Calculated properties

* MnCr₂TeO₈ (space group Cmmm, #65): r2SCAN+U effective mass of electrons 1.00 mₑ
* Fe₆CoPt intermetallic (space group R3̄m, #166): r2SCAN meta-GGA ħω_p (intraband, unscreened) 5.74 eV, lowest principal unscreened plasma frequency 5.65 eV, energy of the lowest-lying plasmon 14.94 eV, localized surface plasmon resonance quality factor −ε_1/ε_2 at 633 nm 0.21, fraction of incident sunlight absorbed by an opaque specimen 35 %, visible light transmission (VLT) through a 10 nm film 22 %